First-principles data

copper(I) oxide (Cu2O) in Pn-3m, complex formed by N replacing O and N replacing O (N_O–N_O), in its lowest form at each charge by HSE (remark: the supercell may bias an open shell's anisotropy; not checked against measurements) → biaxial strain coefficient of the defect formation energy ((001) plane, tensile positive), lowest value over all orientations, charge state -1, Fermi energy at the valence-band edge -21 meV/%, upper bound over defect orientations of the formation energy change per unit tensile biaxial strain in the (001) plane, charge -1, Fermi level at VBM 24 meV/%, rate of change of the formation energy with uniaxial-stress tensile strain along [110], q = -1, Fermi energy at the valence band edge, lowest value over orientations -7 meV/%, max ∂E_form/∂ε for [110] uniaxial stress, tension positive, maximum taken over orientations, charge state q = -1, ε_F = VBM 8 meV/%
rock-salt magnesium oxide, complex formed by Sc replacing Mg and Sc replacing Mg (Sc_Mg–Sc_Mg), in its lowest form at each charge by DD-r2SCAN (remark: the supercell may bias an open shell's anisotropy; not checked against measurements) → biaxial strain coefficient of the defect formation energy ((001) plane, tensile positive), lowest value over all orientations, charge state +1, Fermi energy at the valence-band edge -169 meV/%, upper bound over defect orientations of the formation energy change per unit tensile biaxial strain in the (001) plane, charge +1, Fermi level at VBM -152 meV/%, rate of change of the formation energy with uniaxial-stress tensile strain along [110], q = +1, Fermi energy at the valence band edge, lowest value over orientations -110 meV/%, max ∂E_form/∂ε for [110] uniaxial stress, tension positive, maximum taken over orientations, charge state q = +1, ε_F = VBM -49 meV/%
bixbyite indium(III) oxide, complex formed by a native O interstitial and Sn replacing In (O_i–Sn_In), in its lowest form at each charge by HSE (remark: the pair may not be bound; the supercell may bias an open shell's anisotropy; not checked against measurements) → biaxial strain coefficient of the defect formation energy ((001) plane, tensile positive), lowest value over all orientations, charge state +2, Fermi energy at the valence-band edge -132 meV/%, upper bound over defect orientations of the formation energy change per unit tensile biaxial strain in the (001) plane, charge +2, Fermi level at VBM -67 meV/%, rate of change of the formation energy with uniaxial-stress tensile strain along [110], q = +2, Fermi energy at the valence band edge, lowest value over orientations -102 meV/%, max ∂E_form/∂ε for [110] uniaxial stress, tension positive, maximum taken over orientations, charge state q = +2, ε_F = VBM 13 meV/%
monoclinic zirconium dioxide in P2_1/c, complex formed by Y replacing Zr and Ti replacing Zr (Y_Zr–Ti_Zr), in its lowest form at each charge by DD-r2SCAN (remark: the pair may not be bound; the supercell may bias an open shell's anisotropy; not checked against measurements) → change in formation energy per unit tensile biaxial strain in the (001) plane for charge state -2 with the Fermi level at the valence band maximum -127 meV/%, strain coefficient of the formation energy for uniaxial stress along [100], tension positive, charge state q = -2, E_F = VBM -105 meV/%
hexagonal lanthana, complex formed by Y replacing La and Y replacing La (Y_La–Y_La), in its lowest form at each charge by HSE (remark: the supercell may bias an open shell's anisotropy; not checked against measurements) → change in formation energy per unit tensile biaxial strain in the (001) plane for charge state +1 with the Fermi level at the valence band maximum 107 meV/%, rate of change of the formation energy with uniaxial-stress tensile strain along [100], q = +1, Fermi energy at the valence band edge, lowest value over orientations 17 meV/%, max ∂E_form/∂ε for [100] uniaxial stress, tension positive, maximum taken over orientations, charge state q = +1, ε_F = VBM 19 meV/%
alpha-quartz SiO2 in P3221, C on Si's site next to Mg on Si's site, in its lowest form at each charge by HSE (remark: the supercell may bias an open shell's anisotropy; not checked against measurements) → change in formation energy per unit tensile biaxial strain in the (001) plane for charge state -1 with the Fermi level at the valence band maximum -83 meV/%, rate of change of the formation energy with uniaxial-stress tensile strain along [100], q = -1, Fermi energy at the valence band edge, lowest value over orientations -57 meV/%, max ∂E_form/∂ε for [100] uniaxial stress, tension positive, maximum taken over orientations, charge state q = -1, ε_F = VBM -17 meV/%
rutile tin dioxide, complex formed by Ta replacing Sn and Ga replacing Sn (Ta_Sn–Ga_Sn), in its lowest form at each charge by HSEsol (remark: the supercell may bias an open shell's anisotropy; not checked against measurements) → change in formation energy per unit tensile biaxial strain in the (001) plane for charge state +1 with the Fermi level at the valence band maximum 61 meV/%, strain coefficient of the formation energy for uniaxial stress along [100], tension positive, charge state q = +1, E_F = VBM 12 meV/%
cubic Y2O3 in Ia-3, Co on Y's site, in its lowest form at each charge by r²SCAN (remark: the supercell may bias an open shell's anisotropy; not checked against measurements) → lowest (most negative or least positive) strain derivative of the formation energy among defect orientations, (001) biaxial tension, q = 0 97 meV/%, (dE_f/dε_∥)_max over orientations, (001) biaxial strain, tension positive, q = 0 133 meV/%, strain derivative of the defect formation energy for uniaxial stress along [110] (tensile strain positive), charge state 0, minimum over defect orientations 23 meV/%, dE_f/dε for uniaxial stress ∥ [110] (ε > 0 in tension, q = 0, max. over orientations) 72 meV/%
hafnia (HfO2) in Pca2_1, complex formed by Ta replacing Hf and Sr replacing Hf (Ta_Hf–Sr_Hf), in its lowest form at each charge by DD-r2SCAN (remark: the supercell may bias an open shell's anisotropy; not checked against measurements) → change in formation energy per unit tensile biaxial strain in the (001) plane for charge state -2 with the Fermi level at the valence band maximum -248 meV/%, strain coefficient of the formation energy for uniaxial stress along [100], tension positive, charge state q = -2, E_F = VBM -21 meV/%
rutile germania, complex formed by Si replacing Ge and Ga replacing Ge (Si_Ge–Ga_Ge), in its lowest form at each charge by HSEsol (remark: the supercell may bias an open shell's anisotropy; not checked against measurements) → slope of the defect formation energy versus biaxial strain in the (001) plane (tensile positive) for charge state 0 10 meV/%, slope of defect formation energy vs. axial tensile strain, uniaxial stress in the [100] direction, q = 0 3 meV/%
monoclinic gallium(III) oxide, complex formed by Li in an interstitial position and Be replacing Ga (Li_i–Be_Ga), in its lowest form at each charge by HSEsol (remark: the supercell may bias an open shell's anisotropy; not checked against measurements) → change in formation energy per unit tensile biaxial strain in the (001) plane for charge state +1 with the Fermi level at the valence band maximum 27 meV/%, strain coefficient of the formation energy for uniaxial stress along [100], tension positive, charge state q = +1, E_F = VBM -70 meV/%
HfZrO4 in Pc, N on O's site next to Y on Zr's site, an ordered alloy, in its lowest form at each charge by HSE (remark: the supercell may bias an open shell's anisotropy; not checked against measurements) → change in formation energy per unit tensile biaxial strain in the (001) plane for charge state +1 with the Fermi level at the valence band maximum -196 meV/%, strain coefficient of the formation energy for uniaxial stress along [100], tension positive, charge state q = +1, E_F = VBM -17 meV/%
rhombohedral LaAlO3 in R-3c, Ca on La's site, in its lowest form at each charge by DD-r2SCAN (remark: rough, as the host's stress is far from linear; the supercell may bias an open shell's anisotropy; not checked against measurements) → change in formation energy per unit tensile biaxial strain in the (001) plane for charge state +1 with the Fermi level at the valence band maximum -11 meV/%, rate of change of the formation energy with uniaxial-stress tensile strain along [100], q = +1, Fermi energy at the valence band edge, lowest value over orientations -26 meV/%, max ∂E_form/∂ε for [100] uniaxial stress, tension positive, maximum taken over orientations, charge state q = +1, ε_F = VBM 9 meV/%
sapphire (aluminum oxide), complex formed by the O vacancy and Ca replacing Al (V_O–Ca_Al), in its lowest form at each charge by DD-r2SCAN (remark: the supercell may bias an open shell's anisotropy; not checked against measurements) → slope of the defect formation energy versus biaxial strain in the (001) plane (tensile positive) for charge state 0 -297 meV/%, strain derivative of the defect formation energy for uniaxial stress along [100] (tensile strain positive), charge state 0, minimum over defect orientations -125 meV/%, dE_f/dε for uniaxial stress ∥ [100] (ε > 0 in tension, q = 0, max. over orientations) -77 meV/%
B1 tantalum carbide, W replacing Ta (W_Ta) by r²SCAN (remark: not checked against measurements) → strain derivative of the formation energy under tensile biaxial strain in the (001) plane 53 meV/%, formation energy change per unit tensile strain under [100] uniaxial stress 23 meV/%
zircon-type hafnium silicate, complex formed by La replacing Hf and F replacing O (La_Hf–F_O), in its lowest form at each charge by HSE (remark: the supercell may bias an open shell's anisotropy; not checked against measurements) → change in formation energy per unit tensile biaxial strain in the (001) plane for charge state +1 with the Fermi level at the valence band maximum -288 meV/%, rate of change of the formation energy with uniaxial-stress tensile strain along [100], q = +1, Fermi energy at the valence band edge, lowest value over orientations -164 meV/%, max ∂E_form/∂ε for [100] uniaxial stress, tension positive, maximum taken over orientations, charge state q = +1, ε_F = VBM -110 meV/%